DFT results

At the RPBE level, the Ti3ScN4 (201) surface (Cmmm, orthorhombic) shows a DFT-RPBE adsorption energy Ead of molecularly adsorbed H2O of -0.38 eV.

At the RPBE level, the La5Te7 (001) surface (C2/m, monoclinic) shows a DFT-RPBE adsorption energy Ead of molecularly adsorbed H2O of -0.71 eV.

At the RPBE level, the FeB-type ZrGe (210) surface shows a DFT-RPBE adsorption energy Ead of molecularly adsorbed H2O of -0.56 eV.

At the RPBE level, the Mg3AgO4 (100) surface (Pm-3m, cubic) shows a DFT-RPBE adsorption energy Ead of molecularly adsorbed H2O of -0.43 eV.